r2SCAN gives In on GaP(110) an interface energy of 0.41 J/m².
r2SCAN+rVV10 gives monolayer SnO in contact with ZrSiTe a unrelaxed work of separation of 0.397 J/m², a spacing of 2.807 Å, a work function of the contact of 4.858 eV and a change of vacuum level on adding the sheet of -0.598 eV.
r2SCAN with hybrid band edges gives InSb covered by amorphous Nb2O5 (remark: a learned potential made the glass; this method failed its lab check) an electron barrier of 1.761 eV and a hole barrier of 3.491 eV.
HSE06+SOC gives In0.3125Al0.6875P0.875Sb0.125/In0.375Ga0.625P on GaAs(001) an electron barrier from the first layer into the second of 0.135 eV, a hole barrier from the first layer into the second of 0.047 eV, a calculated first layer's gap of 1.769 eV and a calculated second layer's gap of 1.951 eV.